Simulation summary

We ran HSEsol on tetragonal Co5PbGe (space group No. 123) (remark: doubtful) and found that its lowest zone-center optical phonon frequency (negative if imaginary) is -366.4 1/cm. When cubic MgTaRuCu (space group No. 216) is calculated with MACE-MPA-0 (machine-learned potential), the lowest zone-center optical phonon frequency (negative if imaginary) is 126.9 1/cm. We ran MACE-MPA-0 (machine-learned potential) on monoclinic Pb2Mn2STe3 (space group No. 12) (remark: not the ground state) and found that its lowest zone-center optical phonon frequency (negative if imaginary) is -121.7 1/cm. We ran rVV10 on CaBi4O6Br2 (space group I4/mmm) and found that its lowest zone-center optical phonon frequency (negative if imaginary) is 23.61 1/cm. When trigonal PbBeZn2Se4 (space group No. 156) is calculated with MACE-MPA-0 (machine-learned potential), the lowest zone-center optical phonon frequency (negative if imaginary) is 16.06 1/cm. We ran MACE-MPA-0 (machine-learned potential) on orthorhombic Hf2TaFe4Ge4 (space group No. 71) and found that its lowest zone-center optical phonon frequency (negative if imaginary) is 60.72 1/cm. When orthorhombic CBr3F (space group No. 62) (under an applied pressure of 4.5 GPa) is calculated with r2SCAN+D3(BJ), the lowest zone-center optical phonon frequency (negative if imaginary) is 35.58 1/cm. We ran MACE-MPA-0 (machine-learned potential) on tetragonal Y2SiMoO8 (space group No. 82) and found that its lowest zone-center optical phonon frequency (negative if imaginary) is 70.95 1/cm. We ran HSE06 on L12 TiPd3 (space group Pm-3m) (-1.2% biaxial strain in the (111) plane) and found that its lowest zone-center optical phonon frequency (negative if imaginary) is 125.8 1/cm. We ran PET-OMat-S (machine-learned potential) on trigonal Ag2Ni (space group No. 164) and found that its lowest zone-center optical phonon frequency (negative if imaginary) is 66.15 1/cm. When trigonal Pb5SnS5Se (space group No. 156) is calculated with MACE-MPA-0 (machine-learned potential), the lowest zone-center optical phonon frequency (negative if imaginary) is 21.22 1/cm. When monoclinic LaV2O6 (space group No. 12) is calculated with SevenNet-0 (machine-learned potential) (remark: doubtful: it relaxed to a cell whose proportions differ from the given one's by over 8%), the lowest zone-center optical phonon frequency (negative if imaginary) is -31.41 1/cm. We ran SevenNet-0 (machine-learned potential) on SrSc2ZrO6 (space group P4/mmm) and found that its lowest zone-center optical phonon frequency (negative if imaginary) is -298.0 1/cm. We ran LDA on LiCaBN2 (space group I-4m2) and found that its lowest zone-center optical phonon frequency (negative if imaginary) is 144.0 1/cm. We ran PBEsol on rhombohedral NiHgF6 (space group No. 148) and found that its lowest zone-center optical phonon frequency (negative if imaginary) is 109.7 1/cm. When trigonal Ce2AgAuSn2 (space group No. 156) is calculated with MACE-MPA-0 (machine-learned potential), the lowest zone-center optical phonon frequency (negative if imaginary) is 70.09 1/cm. We ran HSE06 on orthorhombic Zn2CdO3 (space group No. 36) and found that its lowest zone-center optical phonon frequency (negative if imaginary) is 79.63 1/cm. When BaAg2SbSi (space group I4mm) is calculated with PET-OMat-S (machine-learned potential), the lowest zone-center optical phonon frequency (negative if imaginary) is 37.22 1/cm. When orthorhombic K7AgO4 (space group No. 44) is calculated with MACE-MPA-0 (machine-learned potential), the lowest zone-center optical phonon frequency (negative if imaginary) is -63.36 1/cm. When trigonal Cd2Hg6S5Te3 (space group No. 156) is calculated with PET-MAD-S 1.6 (machine-learned potential), the lowest zone-center optical phonon frequency (negative if imaginary) is 12.48 1/cm. When BeZnTe2 (space group P-4m2) (+1.5% biaxial strain in the (001) plane, other dimensions held) is calculated with PBEsol, the lowest zone-center optical phonon frequency (negative if imaginary) is 73.25 1/cm, the mean electronic dielectric constant ε∞ is 8.223 and the long-wavelength index of refraction (isotropic average) is 2.868. We ran PBEsol on monoclinic BeSnPAs (space group No. 9) and found that its lowest zone-center optical phonon frequency (negative if imaginary) is 84.82 1/cm. When monoclinic SnPt2SeS2 (space group No. 12) is calculated with PBEsol, the lowest zone-center optical phonon frequency (negative if imaginary) is 64.60 1/cm. We ran HSE12 on tetragonal MgAgP (space group No. 129) and found that its lowest zone-center optical phonon frequency (negative if imaginary) is 62.13 1/cm. We ran PET-OMat-S+D3(BJ) (machine-learned potential) on Ca2CrO3I (space group P4/nmm) and found that its lowest zone-center optical phonon frequency (negative if imaginary) is -64.28 1/cm. We ran r2SCAN on AgAu3In (space group C2/c) and found that its lowest zone-center optical phonon frequency (negative if imaginary) is 33.33 1/cm. We ran r2SCAN+D3(BJ) on triclinic C12H16Cl4N2O6Pt (space group No. 2) and found that its lowest zone-center optical phonon frequency (negative if imaginary) is 43.87 1/cm. We ran PBEsol on tetragonal MnCo3Fe2Ni2 (space group No. 115) (remark: not the ground state) and found that its lowest zone-center optical phonon frequency (negative if imaginary) is 166.0 1/cm. When tetragonal GeBi2Te4 (space group No. 119) is calculated with optB88-vdW, the lowest zone-center optical phonon frequency (negative if imaginary) is -108.9 1/cm. When Mn4Co3Ni (space group I4/mmm) is calculated with rVV10, the lowest zone-center optical phonon frequency (negative if imaginary) is 190.7 1/cm. We ran PET-MAD-S 1.6 (machine-learned potential) on tetragonal MgAg2F8 (space group No. 97) and found that its lowest zone-center optical phonon frequency (negative if imaginary) is 52.49 1/cm. We ran SevenNet-0 (machine-learned potential) on rhombohedral In8As7Sb (space group No. 146) and found that its lowest zone-center optical phonon frequency (negative if imaginary) is 36.60 1/cm.